r2SCAN+rVV10 run on Br2CuS2Se4 in P-1 finished: electric field gradient Vzz at Cu = -6.59 ×10²¹ V/m², Cu quadrupolar asymmetry parameter ηQ = 0.29, Cu quadrupolar coupling magnitude = 35.1 MHz, highest Cu NQR frequency = 17.8 MHz, electric field gradient Vzz at S = -27.3 ×10²¹ V/m², S quadrupolar asymmetry parameter ηQ = 0.41
r2SCAN+rVV10 run on C4H8CdF4MoN2O4 in P3221 finished: electric field gradient Vzz at Cd = 7.93 ×10²¹ V/m², Cd quadrupolar asymmetry parameter ηQ = 0.62, electric field gradient Vzz at Mo = -9.65 ×10²¹ V/m², Mo quadrupolar asymmetry parameter ηQ = 0.98, Mo quadrupolar coupling magnitude = 5.13 MHz, highest Mo NQR frequency = 1.36 MHz
r2SCAN meta-GGA run on Hf2CuGe4 in Cmcm finished: electric field gradient Vzz at Cu = 1.51 ×10²¹ V/m², Cu quadrupolar asymmetry parameter ηQ = 0.01, Cu quadrupolar coupling magnitude = 8.03 MHz, highest Cu NQR frequency = 4.02 MHz
r2SCAN meta-GGA run on TiVIr2 in Cmcm finished: electric field gradient Vzz at Ti = 2.16 ×10²¹ V/m², Ti quadrupolar asymmetry parameter ηQ = 0.19, Ti quadrupolar coupling magnitude = 12.9 MHz, highest Ti NQR frequency = 2.76 MHz, electric field gradient Vzz at V = -2.58 ×10²¹ V/m², V quadrupolar asymmetry parameter ηQ = 0.24
r2SCAN+rVV10 run on PuSe8Tl4Y3 in R-3m finished: electric field gradient Vzz at Y = 1.00 ×10²¹ V/m², Y quadrupolar asymmetry parameter ηQ = 0.27
r2SCAN+rVV10 run on Br4RbTl3 in Cmmm finished: electric field gradient Vzz at Rb = 0.32 ×10²¹ V/m², Rb quadrupolar asymmetry parameter ηQ = 0.86, Rb quadrupolar coupling magnitude = 1.03 MHz, highest Rb NQR frequency = 0.573 MHz
r2SCAN+rVV10 run on AuBa6O2 in C2/c finished: electric field gradient Vzz at O = -0.57 ×10²¹ V/m², O quadrupolar asymmetry parameter ηQ = 0.59, O quadrupolar coupling magnitude = 0.351 MHz, highest O NQR frequency = 0.099 MHz
r2SCAN meta-GGA run on AlAu3Cu4 in Immm finished: electric field gradient Vzz at Al = 0.60 ×10²¹ V/m², Al quadrupolar asymmetry parameter ηQ = 0.49, Al quadrupolar coupling magnitude = 2.13 MHz, highest Al NQR frequency = 0.612 MHz
r2SCAN meta-GGA run on AlHf3Zn3 in Imm2 finished: electric field gradient Vzz at Al = 2.02 ×10²¹ V/m², Al quadrupolar asymmetry parameter ηQ = 0.09, Al quadrupolar coupling magnitude = 7.15 MHz, highest Al NQR frequency = 2.14 MHz
r2SCAN+rVV10 run on Cl3F6Sb in Cmce finished: electric field gradient Vzz at Sb = 3.42 ×10²¹ V/m², Sb quadrupolar asymmetry parameter ηQ = 0.12, Sb quadrupolar coupling magnitude = 44.9 MHz, highest Sb NQR frequency = 13.4 MHz
r2SCAN meta-GGA run on ordered GeSe0.2S0.8 in C2/m finished: electric field gradient Vzz at Se = -2.80 ×10²¹ V/m², Se quadrupolar asymmetry parameter ηQ = 0.93
r2SCAN+U run on Ag6CoF12 in P-1 finished: electric field gradient Vzz at Co = 18.8 ×10²¹ V/m², Co quadrupolar asymmetry parameter ηQ = 0.36, Co quadrupolar coupling magnitude = 191 MHz, highest Co NQR frequency = 40.4 MHz